- (0 0 1) tetragonal ordered W$_{0.75}$Mo$_{0.25}$ surface (P4/mmm, No. 123), top layer 2 W, then WMo: r2SCAN work function 4.1 eV
- (0 0 1) orthorhombic Sn$_2$Cu$_2$La$_3$ surface (Immm, No. 71), top layer La, then Sn: r2SCAN work function 2.5 eV
- (1 1 1) cubic PuB$_6$ surface (Pm$\bar{3}$m, No. 221), top layer 3 B, then Pu: r2SCAN outward relaxation of surface B atoms relative to the slab center -0.14 angstrom
- (1 1 2) orthorhombic Co$_2$SrGeN surface (Cmcm, No. 63), top layer Co, then Ge: r2SCAN outward relaxation of surface Co atoms relative to the slab center -0.29 angstrom
- (1 2 0) betaII-ZnLi$_2$SiO$_4$ surface, top layer Li, then O, Zn, a half-occupied layer of O and LiO: r2SCAN occupied surface-state level above the bulk VBM 0.24 eV, direction-averaged surface stress (tensile positive) -0.1 N/m
- (10$\bar{1}$4) hexagonal ZnYGe surface (P6$_3$/mmc, No. 194), top layer Zn, then Ge, Ge, Zn and 4 Y: r2SCAN work function 4.0 eV
- (1 1 6) tetragonal AlIn$_2$Sb$_3$ surface (I$\bar{4}$m2, No. 119), top layer AlIn2Sb3, then AlIn2Sb3: r2SCAN+rVV10 outward relaxation of surface In atoms relative to the slab center -0.50 angstrom, outward relaxation of surface Al atoms relative to the slab center -0.62 angstrom
- Zn3Sn2O7 (Cmc21), (100) surface, ending in ZnO over O, from the bulk band edges: HSE06 IP 7.5 eV
- (1 0 0) tetragonal ordered ZrCuSiAs$_{0.5}$P$_{0.5}$ surface (P4mm, No. 99), top layer ZrCuSiP, then ZrCuSiAs: r2SCAN work function 4.5 eV
- TaVO5 (P4/n), (100) surface, ending in O over O and TaVO: r2SCAN surface energy 0.8 J m-2
- (1 0 0) monoclinic Mo$_9$O$_{26}$ surface (P2/c, No. 13), top layer O, then Mo: r2SCAN work function 6.6 eV
- Ti3NbO8 (P2/m), (10-2) surface, ending in O over O and Ti3NbO4: r2SCAN+U direction-averaged surface stress (tensile positive) 1.3 N/m
- orthorhombic AlGaSr$_2$Se$_5$ (Cmc2$_1$, No. 36), interstitial H atom ($\mathrm{H_{i}}$), growth conditions giving the lowest defect formation energy: r2SCAN+rVV10 with HSE06 band edges (remark: further charges may be stable) formation energy at the VBM for charge state +1 0.46 eV, formation energy at the VBM for charge state -1 3.33 eV
- rutile TiO2 (P42/mnm), vacancy of O next to a vacancy of Ti: HSE06 (remark: sensitive to the host's soft mode) complex binding energy for $\mathrm{Vac_{O}}$ (q = +2) + $\mathrm{Vac_{Ti}}$ (q = -4) -> ($\mathrm{Vac_{O}}$-$\mathrm{Vac_{Ti}}$) (q = -2) (positive means attraction) 0.98 eV
- (1 1 $\bar{1}$) monoclinic ordered ZnSiSb$_{0.5}$As$_{1.5}$ surface (C2, No. 5), top layer ZnSiSbAs, then SiAs, from the bulk band edges: r2SCAN IP 5.1 eV
- orthorhombic ZnGeN$_2$, N-on-Ge antisite defect ($\mathrm{N_{Ge}}$), atomic chemical potentials pinned by the products of host decomposition: r2SCAN with HSE06 band edges energy of defect formation with the Fermi level at the gap centre 7.75 eV
- (1 0 0) orthorhombic In$_4$Pd$_2$Y$_5$ surface (Pbam, No. 55), top layer Y, then In: r2SCAN surface energy 1.2 J m-2
- hexagonal perovskite Ta$_4$Ba$_5$O$_{15}$, C at the O position ($\mathrm{C_{O}}$), Wyckoff 3e, x = 0.5, y = 0, z = 0: r2SCAN with HSE06 band edges (remark: further charges may be stable) (4+/2+) thermodynamic transition level above the valence band edge 2.01 eV, (4+/2+) thermodynamic transition level below the conduction band edge 2.52 eV, (2+/0) thermodynamic transition level above the valence band edge 2.06 eV, (2+/0) thermodynamic transition level below the conduction band edge 2.46 eV, (0/-) thermodynamic transition level above the valence band edge 2.62 eV, (0/-) thermodynamic transition level below the conduction band edge 1.91 eV
- fluorite CaF$_2$, vacancy–vacancy complex ($\mathrm{Vac_{Ca}}$–$\mathrm{Vac_{Ca}}$): r2SCAN (remark: v_Ca–v_Ca(-3) may not be converged) complex binding energy for $\mathrm{Vac_{Ca}}$ (q = -2) + $\mathrm{Vac_{Ca}}$ (q = -1) -> ($\mathrm{Vac_{Ca}}$-$\mathrm{Vac_{Ca}}$) (q = -3) (positive means attraction) -0.50 eV
- tetragonal Al$_2$CS (I$\bar{4}$2d, No. 122), C self-interstitial ($\mathrm{C_{i}}$), growth conditions giving the lowest defect formation energy: r2SCAN with HSE06 band edges (remark: further charges may be stable) formation energy at the VBM for charge state +4 1.16 eV, formation energy at the VBM for charge state +2 0.22 eV, formation energy at the VBM for charge state +1 1.56 eV
- (1 0 1) tetragonal Al$_4$FeMn surface (P4/mmm, No. 123), top layer 2 Al, then MnFe: r2SCAN outward relaxation of surface Al atoms relative to the slab center 0.02 angstrom
- Dy2AuAl6Si4 (R-3m), (10-14) surface, ending in Si over DyAl2: r2SCAN outward relaxation of surface Si atoms relative to the slab center -0.06 angstrom
- rhombohedral MgCN$_2$ (R$\bar{3}$m, No. 166), Zn at the Mg position ($\mathrm{Zn_{Mg}}$): r2SCAN with HSE06 band edges E$_{ZPL}$ (hole capture, initial charge -1) 4.72 eV, Franck–Condon shift for hole capture at charge -1 0.64 eV, average phonon energy for hole capture in charge state -1 76 meV, HR factor S, lower limit (h⁺ capture, charge state -1) 8.3, classical activation energy for non-radiative capture of a hole by the defect with charge -1 6.56 eV, peak photon energy emitted if hole capture by the -1 charge state is radiative 4.08 eV
- orthorhombic Sc$_2$S$_3$ (Fddd, No. 70), S vacancy hopping, ion charge: -2, path: the easiest that leads in all three directions: r2SCAN on a learned potential's paths E$_m$ (3D) 1.99 eV